Relaxed structures from a DFT study of gaseous PtF(acac); name: (acetylacetonato)fluoroplatinum

They can include metastable forms and fragments. An ion may have rearranged or come apart. Learned potentials proposed many of the starting structures.

The neutral form of PtF(acac) (5 C, 1 F, 7 H, 2 O and 1 Pt atoms, singlet), relaxed in ωB97X-D3(BJ):
16
pbc="F F F"
Pt 0.7 1.735 1.853
F -0.1 2.968 3.093
C -2.543 -0.003 -0.16
C -1.109 0.27 0.212
O -1.004 1.154 1.14
C -0.07 -0.407 -0.429
C 1.305 -0.241 -0.172
C 2.321 -1.042 -0.943
O 1.795 0.556 0.688
H -2.624 -0.759 -0.951
H -3.088 -0.343 0.734
H -3.012 0.934 -0.495
H -0.351 -1.127 -1.197
H 2.927 -1.629 -0.236
H 3.001 -0.351 -1.465
H 1.853 -1.715 -1.672

The cation of PtF(acac) (5 C, 1 F, 7 H, 2 O and 1 Pt atoms, charge +1, doublet), relaxed in ωB97X-D3(BJ):
16
pbc="F F F"
Pt -0.756 -1.418 -2.052
F -0.611 -1.379 -3.896
C -0.992 -1.335 2.134
C -0.612 -0.873 0.769
O -1.029 -1.662 -0.198
C 0.116 0.285 0.54
C 0.509 0.771 -0.725
C 1.333 2.012 -0.855
O 0.244 0.22 -1.859
H -2.09 -1.412 2.195
H -0.626 -0.654 2.911
H -0.584 -2.344 2.3
H 0.416 0.873 1.407
H 1.124 2.514 -1.809
H 1.161 2.69 -0.01
H 2.396 1.713 -0.853

The anion of PtF(acac) (5 C, 1 F, 7 H, 2 O and 1 Pt atoms, charge -1, doublet), relaxed in ωB97X-D3(BJ):
16
pbc="F F F"
Pt 0.864 1.89 1.92
F 0.155 3.216 3.231
C -2.58 -0.124 -0.192
C -1.168 0.266 0.237
O -1.103 1.146 1.123
C -0.082 -0.397 -0.4
C 1.291 -0.194 -0.161
C 2.288 -1.017 -0.962
O 1.829 0.606 0.657
H -2.594 -0.901 -0.97
H -3.133 -0.482 0.691
H -3.099 0.773 -0.563
H -0.339 -1.143 -1.155
H 2.918 -1.596 -0.268
H 2.952 -0.337 -1.519
H 1.801 -1.705 -1.668
